DFT results

Crystal & Space group & Case & Method & Result \\
\hline
(103)-oriented Ag$_2$ZnGeTe$_4$ surface & I-4 & - & r2SCAN+rVV10 & surface energy 0.47 J/m² \\
ZrPd3 & Pm-3m & - & r2SCAN & bulk modulus 187 GPa \\
PbSi$_3$Te$_4$ & Pm-3m & - & r2SCAN+rVV10 & shear modulus 41 GPa; Young's modulus 97 GPa \\
CaTm$_2$Te$_4$ & P2/m & - & the study of doping limits (r2SCAN+rVV10, against HSE06's band edges) & n-type doping limit below the conduction-band bottom -0.47 eV; p-type doping limit above the valence-band top 0.22 eV; lower doping limit -0.47 eV \\
GdPd$_2$Ga & Pnma & - & r2SCAN & shear modulus 35 GPa; Young's modulus 95 GPa \\
(011)-oriented BaSr$_2$RhO$_5$ surface & Immm & - & r2SCAN & surface energy 0.91 J/m² \\
monoclinic Cu$_{2}$HgSeSnTe$_{3}$ & Cm, no. 8 & - & r2SCAN+rVV10 & volume 28.3 Å³ per atom \\
Bi$_3$RuO$_7$ & C222$_1$ & - & r2SCAN+rVV10 & largest atomic moment 1.30 μB; magnetisation 0.00 T; lead of parallel spins over the best other order -171 meV per magnetic atom \\
ZrTe$_4$ & P2$_1$/m & - & HSE06 & computed band gap 0.65 eV \\
Cd$_2$Ge$_2$AsP$_3$ & C2 & interstitial hydrogen & r2SCAN, against HSE06's band edges & defect's donor level, below the conduction-band bottom 0.14 eV; defect's deepest level, from the nearer band edge 0.14 eV; defect's acceptor level, above the valence-band top 1.20 eV; formation energy of interstitial H⁺ at the valence-band top 0.67 eV \\
Co$_4$Al$_3$Ge & Im-3m & - & r2SCAN & volume 11.5 Å³ per atom \\
Al$_2$CS & I-42d & - & r2SCAN & formation energy -0.72 eV per atom \\
LiTi2O4 & C2/m & - & r2SCAN & bulk modulus 170 GPa \\
Fe$_6$SnGe & P4/mmm & - & r2SCAN & formation energy 0.05 eV per atom \\
ThSiO4 & P21/c & - & HSE06 & computed least direct gap 7.03 eV; computed band gap with spin-orbit coupling 6.93 eV \\
Nd$_3$CuGe$_3$ & C2/m & - & r2SCAN & density 7.38 g/cm³; energy above competing phases 41 meV/atom; states at Fermi level 0.29 per eV per atom \\